[r2SCAN meta-GGA] GaAl2P2As (Cm) (remark: doubtful: it includes the strain energy of another functional's geometry): energy of formation = -0.63 eV/atom
[DFT (PBE)] CoMnLa2Si2 (P-4m2, tetragonal), (001) biaxial strain, ε = +2%: lattice constant a = 4.181 Å, lattice constant c = 7.061 Å, density = 6.026 g/cm³, mean distance to the nearest neighbour = 2.593 Å, shortest distance from Mn to its first shell of neighbours = 2.377 Å, longest distance from Mn to its first shell of neighbours = 2.377 Å
[DFT (PBE)] CuAl (P4/mmm, tetragonal), (110) biaxial strain, ε = +2%: density of states within about 0.2 eV of the Fermi level = 0.337 states/eV per atom, mean Fermi velocity = 9.800 10⁵ m/s, energy relative to the unstrained cell = 7.500 meV/atom, mean in-plane stress, positive in tension = 4.182 GPa
[PET-OMat-S (machine-learned potential)] NbZrHfSe6 (P3m1, trigonal) (remark: doubtful: it includes the strain energy of another functional's geometry): energy of formation = -1.12 eV/atom
[PET-OMat-S (machine-learned potential)] WTiO5 (Pmc21, orthorhombic): volume = 16.8 Å³/atom
[PET-OMat-S (machine-learned potential)] Sc6InN7 (R-3m): volume = 11.7 Å³/atom
[r2SCAN meta-GGA] BeCdSeTe (P3m1, trigonal): calculated smallest direct gap = 0.915 eV
[r2SCAN meta-GGA] CuAu3 (Pm-3m, cubic) (remark: doubtful): density of states within about 0.2 eV of the Fermi level = 0.320 states/eV per atom
[r2SCAN meta-GGA] SnCd2Pb2Te5 (R3m, rhombohedral), (0001) biaxial strain, ε = -0.75%: lattice constant a = 4.435 Å, lattice constant c = 55.10 Å, density = 7.409 g/cm³, mean distance to the nearest neighbour = 3.133 Å, shortest distance from Pb to its first shell of neighbours = 3.225 Å, longest distance from Pb to its first shell of neighbours = 3.238 Å
[DFT-LDA] Ruddlesden–Popper Nb2SrLi2O7 (I4/mmm, tetragonal), under uniaxial strain of +0.5% in the [001] direction: calculated band gap = 1.42 eV
[DFT (PBE)] Mn3CdSe4 (P3m1, trigonal), (0001) biaxial strain, ε = +2.4%: net moment = 1.88 μB/atom
[HSEsol] TaPb2ScO6 (Pmm2, orthorhombic), under uniaxial strain of -2% in the [001] direction: calculated band gap = 3.64 eV
[DFT (PBEsol)] GeSi3 (P3m1): bulk modulus = 88 GPa
[DFT (PBE)] C54 titanium disilicide (Fddd, orthorhombic), under uniaxial strain of +3% in the [001] direction (remark: doubtful): energy relative to the unstrained cell = 14.15 meV/atom
[rev-vdW-DF2] W2S3Te (P3m1, trigonal): volume = 19.6 Å³/atom
[HSE06@PBE] Sr2HfSnO6 (P4/mmm): calculated smallest direct gap = 4.846 eV